A-La2O3, copper substitutional on lanthanum, total spin moment of 1 μB in the -1 charge state and 0 μB in the -2 charge state
functional: HISS
remark: it has rearranged away from the named sites; this method missed its lab check
(-1/-2) double acceptor level above the valence band: 2.99 eV
(-1/-2) double acceptor level below the conduction band: 2.90 eV

ordered Hf0.5Zr0.5O2 (space group Pc, no. 7), hydrogen–magnesium defect pair (H(i)–Mg(Hf)), polar orthorhombic phase, Hf and Zr in alternate (001) planes, charge 0, spin 1/2, about C1 symmetry, nucleus: Zr with 7 O at 2.02 to 2.28 Å, 2.27 Å from the atom with the most spin
functional: PBEsol on HSE06 geometries
remark: this charge is never the stable one
e²qQ/h (⁹¹Zr): -30.1 MHz
net spin within the atom's Voronoi cell: -0.009 electrons

amorphous Ga-Zn oxide (Ga:Zn = 1:1), Ga atom (bonded to 4 O; 3.82 Å from the defect) at an O vacancy holding one H (charge +1; as H on metal; the missing O was bonded to 2 Ga and 1 Zn; nearest metals Ga at 1.8 Å, Zn at 2.1 Å, Ga at 2.8 Å, Zn at 2.9 Å and Ga at 3.2 Å)
functional: r²SCAN
remark: such values missed their lab check; a learned potential made the glass
⁷¹Ga quadrupolar coupling constant C_Q: -13.1 MHz
η (EFG): 0.80

clean (010) surface of β-Ga2O3, C atom (in C3H9Si; bonded to 3 H and Si; one of 3 alike) of reacted SiHMe3 (split into C3H9Si (on O) and H (on Ga)), coverage = 0.73/nm2
functional: r²SCAN ΔSCF on r²SCAN+rVV10 geometries
remark: not checked against measurements; the surface is metastable, as it has a lower form; other products may be lower
core-level C 1s binding-energy shift (relative to C bonded to 3 H and Si in gaseous SiHMe3): -0.16 eV
initial-state part of the C 1s shift (relative to C bonded to 3 H and Si in gaseous SiHMe3): 0.78 eV
final-state (screening) part of the C 1s shift (relative to C bonded to 3 H and Si in gaseous SiHMe3): -0.94 eV

a-InGaZnO4 cooled at a rate of 3 × 10¹² K/s, O atom (bonded to 1 Ga and 2 Zn; to 1 Ga and 3 Zn without the defect; 2.63 Å from the defect) at an O vacancy with one H 3.4 Å away (charge -1; as H on metal; the missing O was bonded to 2 Ga and 2 Zn; the metals nearest to the vacant site are Zn at 1.3 Å, Zn at 1.6 Å, Ga at 2.3 Å, In at 2.8 Å and Ga at 3.2 Å)
functional: HSE06 on r²SCAN geometries
remark: such values missed their lab check; a learned potential made the glass; it may ionize in a larger cell; metals trap two of the electrons, and in HSE06 such forms are almost never as stable as charge +1
¹⁷O C_Q: -3.37 MHz

surface formed by adsorbing 3.5 O per nm² on clean NiSi(010) (Miller indices in the Pnma cell whose shortest axis is b), removal of one surface atom as NiO(g), 1.13 nm² supercell
functional: RPBE//r²SCAN+rVV10
remark: not checked against measurements; a rebuilt layer, which a real surface needn't reach; an upper bound; the starting surface has a lower form
removal energy of the most easily removed site found, with surface species providing any ligands: 6.96 eV

PtSSe on GaS with the Se plane at the interface (Se-Pt-S upward), AbbA BaC stacking, stacking sequence read from the bottom up, capital letters denote anions, lattice-matched by strain
functional: optB86b-vdW
remark: not checked against measurements; sensitive to the choice of valence shells
vertical distance between the nearest atomic planes of adjacent layers: 3.160 angstrom

AlN (space group P63mc), C on Al's site at the threading screw (c-type) dislocation, Burgers vector [0001], line along [0001], lowest core structure found, one defect per 10.0 Å of line
functional: r²SCAN
nearest-neighbour distance of C in the bulk, charge state +1: 1.57 angstrom
Lowdin charge of C, bulk defect in charge state +1: 0.46 e

monoclinic ZrO2 (space group P2_1/c, no. 14), silicon–germanium defect pair (Si(Zr)–Ge(Zr)), charge -2, C1 symmetry, atom: the defect's Si, with 4 O as neighbours
functional: r²SCAN
remark: the structure may be metastable in r2SCAN
single-atom spring constant k_max along the stiffest direction with all other atoms clamped: 48.2 eV/Å²
middle eigenvalue of the on-site force-constant matrix with all other atoms held fixed: 41.6 eV/Å²
smallest eigenvalue of the on-site force-constant matrix with all other atoms held fixed: 30.4 eV/Å²

ScPtGa (space group Pnma, no. 62)
functional: HSE06
remark: not checked against measurements
total Fermi surface area, summed over both spins: 22.0 Å⁻²
average carrier speed at the Fermi level: 7.27 ×10⁵ m/s
density of states at the Fermi level: 0.353 states/(eV atom)

aminated monoclinic HfO2(001), with 3.8 bridging NH2 and 3.8 bridging OH per nm², O atom (bonded to C, and to Hf of the surface; accepting an H bond from N) of intact adsorbed HCOOH, coverage 0.95 per nm²
functional: r²SCAN ΔSCF on r²SCAN+rVV10 geometries
remark: its lab check passed, but had no case like this; the surface is metastable, as it has a lower form; at best metastable, as a reacted form is lower
initial-state component of the O 1s binding energy shift with respect to the substrate line: 1.68 eV

O-deficient, Sc-doped monoclinic HfO2 (P21/c), 6.25% of cation sites holding Sc and 1.56% of O sites empty for charge neutrality, in-plane lattice fixed to the polar phase's (001) plane at 0% biaxial strain, most stable orientation of this phase, one Hf30Sc2O63 special quasirandom structure
functional: r²SCAN+rVV10
average biaxial film stress σf (compressive negative): -0.8 GPa

thermal ALD of CuAl2 on Al/Cu-terminated θ-CuAl2(101) from [Cu(iPr-amd)]2, then Al(CH3CH(CH2)CH3)3, doses: 10 Pa for 2 s then 100 Pa for 10 s, with 5 s purges, iPr-amd: N,N'-diisopropylacetamidinate
functional: a mean-field microkinetic model on rev-vdW-DF2 (worse than guessing on published processes)
remark: this model missed its lab check; growth from the precursor alone may be false; the precursor already loosens a ligand as it lands; the model has no sink for the precursor's carbon, so any that stays limits growth; saturation is unsure, as dense layers rebuild the surface; no growth of CuAl2, with solid AlN favoured; that may be false, as this functional puts deposition too far uphill; the co-reactant alone keeps depositing its own metal; a gap in growth may be false, as a full layer can jam in the model
net Al loading per cycle at T = 200 °C: 0.00 atoms/nm²
net Cu loading per cycle at T = 200 °C: 0.00 atoms/nm²

diamond cubic Si (space group Fd-3m), Sb on Si's site next to interstitial Si, net spin 1 μB at charge +2 and 0 μB at charge +1
functional: DD-r²SCAN
remark: it has rearranged away from the named sites; the pair isn't bound at some charges; from an extrapolated curve; such barriers missed their lab check, and real ones can be far lower
classical hole capture barrier at charge +1 from the configuration coordinate diagram: 0.01 eV

stack of α-In2Se3-type Ga2Se3 (fourfold side down), α-In2Se3-type Ga2Se3 (fourfold side down) and α-In2Se3-type Ga2Se3 (fourfold side up) (bottom to top) in AbBcA BcCaB CbAaC stacking, stacking listed bottom to top, anions in uppercase
functional: rev-vdW-DF2
remark: not checked against measurements; rough, as the gap is nearly or fully closed; sensitive to the choice of valence shells
per-interface interlayer cohesive energy: 17.40 meV/Å^2

interstitial H in amorphous SnO2
functional: HISS
remark: a learned potential made the glass; not checked against measurements
between-sample standard deviation of the +1/-1 thermodynamic transition level, with each charge state at its energetically most favorable site and the -1 state restricted to the hydride: 0.13 eV

a 5-layer stack of MoSe2 in AbA CaC AbA BcB CaC stacking, sites lettered from the bottom, anions in capitals
functional: optB86b-vdW
remark: not checked against measurements
valence band edge referenced to the upper vacuum level: -5.267 eV
conduction band minimum relative to the top vacuum level: -4.359 eV

hcp Ru (20-21)[1-210] symmetrical tilt grain boundary containing Mn, substituted for Ru, areal solute concentration 4.18 atoms/nm²
functional: PBEsol + Landauer transport
remark: the same calculation in r2SCAN missed its lab check on pure metals' clean boundaries; what a magnetic solute adds depends strongly on the functional; may not be converged
specific resistance for spin-up electrons: 1.22 fΩ m²
spin-down specific resistance: 1.21 fΩ m²

oxygen vacancy (V_O) in amorphous indium gallium oxide with In:Ga = 1:5
functional: HISS
remark: a learned potential made the glass; not checked against measurements
std. dev. over samples of the long-range hopping barrier from the deepest site, charge +2: 0.21 eV

surface reaction MoI* + H* → Mo* + HI* on the Si-terminated Mo5Si3(110) surface
functional: RPBE//rev-vdW-DF2
remark: this method puts whole depositions too far uphill
reaction energy for separately adsorbed reactants and products: 2.52 eV

gaseous AlMe2(iPr-amd), name: (N,N'-diisopropylacetamidinato)dimethylaluminium
functional: ωB97X-D3(BJ)
stockholder (Hirshfeld) charge on Al: 0.47 e
q_Hirshfeld per Me ligand: -0.23 e
Hirshfeld partial charge of the N,N'-diisopropylacetamidinate (amd) ligand: 0.00 e

low quartz (SiO2), tin–sulfur defect pair (Sn(Si)–S(O)), charge +3, spin 1/2, about C1 symmetry, nucleus: O with 2 Si at 1.59 to 1.63 Å, 3.91 Å from the atom with the most spin
functional: HSE06
smallest-magnitude principal value of the ¹⁷O hyperfine tensor: -0.89 MHz
intermediate-magnitude principal value of the ¹⁷O hyperfine tensor: -0.94 MHz
¹⁷O principal hyperfine coupling constant (largest in magnitude): -3.31 MHz
core-polarization contribution to the ¹⁷O isotropic hyperfine coupling constant: 0.49 MHz

H⁻ + Te(NiPr2) dissociation channel of the weakly bound gas-phase adduct TeH(NiPr2)⁻
functional: ωB97M-V//ωB97X-D3(BJ)
remark: not checked against measurements
dissociation energy D_0: 2.48 eV

P on Ge's site with added H near the interface of pseudomorphic Si0.5Ge0.5 on Si(001), Si0.5Ge0.5 side of interface 1, d = 3.5 Å
functional: HSE06
remark: one site in one model; the passivant doesn't stay bonded at the defect; not checked against measurements
H binding energy, EF at the valence band top of Si0.5Ge0.5, reference interstitial H 8.1 Å into Si0.5Ge0.5, positive when bound: -0.01 eV
binding energy (positive if bound) relative to interstitial H 8.1 Å into the Si0.5Ge0.5, Fermi level at mid-gap of Si0.5Ge0.5: 0.50 eV
binding energy of H (positive for bound) referenced to the H interstitial 8.1 Å deep in Si0.5Ge0.5, EF at the conduction-band minimum of Si0.5Ge0.5: 0.50 eV

solid Hf(C9H19O4Si2)2(OSiMe3)2 (C9H19O4Si2 has SMILES C[Si](C)(C)OC(=O)C=C([O-])O[Si](C)(C)C), molecular crystal, space group C2/c, 2 formula units per primitive cell, hypothetical packing copied from the Zr analogue
functional: r²SCAN+rVV10//rev-vdW-DF2
remark: the same calculation in rev-vdW-DF2 missed its lab check on differences between like compounds; melting and decomposition are ignored
log₁₀[p_vap(25 °C)/Pa]: -6.1
log₁₀[p_vap(100 °C)/Pa]: -0.4
log₁₀[p_vap(150 °C)/Pa]: 2.3
log₁₀[p_vap(200 °C)/Pa]: 4.4
T_sub at a vapor pressure of 1 Torr: 419 K

elementary step SiCl3N(CH3)2(ad) → N(CH3)2(ad) + SiCl3(ad) on HfSi(210) terminated by Si atoms (axis order b < c < a)
functional: rev-vdW-DF2
remark: not checked against measurements
reaction energy for separately adsorbed reactants and products: -1.27 eV

amorphous oxide of In and Zn in the atomic ratio 5:1, O atom (bonded to 3 In and 1 Zn; 3.94 Å from the defect) at an O vacancy (charge 0; the missing O was bonded to 3 In; nearest metals In at 1.6 Å, In at 1.9 Å, In at 2.1 Å, In at 3.6 Å and In at 3.6 Å)
functional: LAK on r²SCAN geometries
remark: such values missed their lab check; a learned potential made the glass
¹⁷O C_Q: 3.54 MHz

h-BN, silicon–silicon defect pair (Si(B)–Si(B)), at the measured lattice, charge 0, atom: N with 1 B at 1.43 Å and 2 Si at 1.64 to 1.75 Å, 1.6 Å from the defect
functional: r²SCAN
ground-state Bader charge of N: -2.29 e
change in N Bader charge relative to the perfect crystal: -0.07 e

the reaction CH3C* → CH2C* + H* on Al/Ru-terminated RuAl(110)
functional: RPBE//rev-vdW-DF2
Ea from the adsorbed reactant: 0.75 eV

H3PO4-mediated In–O bond scission in the In2O3 model cluster In(OH)2(H2O)-OIn(OH)2(H2O) in water, 3 additional explicit water molecules, 1 M etchant, pathway in which the metal first binds the incoming group
functional: PBE0-D3(BJ)/SMD//B3LYP-D4
remark: this method missed its lab check; the metal has fewer neighbors than in many solids, so may react far more easily than its film; the metal may hold too few waters; ωB97M-V's barriers on metals are below measured ones; forms with a further bridge, which can be much lower, were left out
Gibbs free energy barrier at 25 °C (largest rise from the reactants or any preceding minimum): 46.3 kJ/mol
log10 k (Eyring, per bond, k in s⁻¹, 25 °C, 1 M etchant): 4.7

adsorbed Si2H6 → adsorbed SiH3SiH2 + adsorbed H on Co/Si-terminated CoSi(100) bearing 2.6 acac ligands per nm², 1.56 nm² cell, acac: acetylacetonate
functional: RPBE//rev-vdW-DF2
remark: not checked against measurements; the surface itself rearranges; the layer rearranges into a higher form than its reference, and a lower one may exist; it may split as it lands
reaction energy for separately adsorbed reactants and products: -0.40 eV

4H-SiC (space group P63mc), B on C's site next to Ge on Si's site, 4H polytype, charge +1, spin 1, on the hexagonal site of Si and the quasi-cubic site of C, about C1 symmetry, nucleus: C with 4 Si at 1.88 to 1.90 Å, 3.04 Å from the atom with the most spin
functional: r²SCAN on HSE06 geometries
remark: the ground state is unsure; in a test radical the isotropic part was over 25% off the all-electron value
¹³C Fermi contact term a: 8.12 MHz
axial component b of the carbon-13 hyperfine tensor (A∥ = a + 2b): 3.55 MHz